Computed values

With r²SCAN with HSE06 band edges, we obtain for Pm on Ga's site in Ga7AlO12 [P-1] (site 2i at 0.28 0.04 0.04) a full width at half maximum of the emission band at room temperature for electron capture at charge +1 of 0.68 eV.

With r²SCAN+rVV10 with HSE06 band edges, we obtain for F incorporated on the S sublattice (F<sub>S</sub>) in Ge<sub>4</sub>SeS<sub>3</sub> [P-1] (site 2i at 0.3 0.81 0.85) a full width at half maximum of the emission band at room temperature for electron capture at charge 0 of 0.26 eV.

With r²SCAN with HSE06 band edges, we obtain for Ga on the Ag site (Ga<sub>Ag</sub>) in Ag<sub>2</sub>GaBSe<sub>4</sub> [I-4] (site 2a at 0 0 0) (remark: further charges may be stable) a spectral width of the emission at room temperature (h⁺ capture, initial q = +1) of 0.36 eV.

With r²SCAN with HSE06 band edges, we obtain for N on the Ga site (N<sub>Ga</sub>) in InGaN<sub>2</sub> [Pmc2<sub>1</sub>] a spectral width of the emission at room temperature (h⁺ capture, initial q = 0) of 0.40 eV.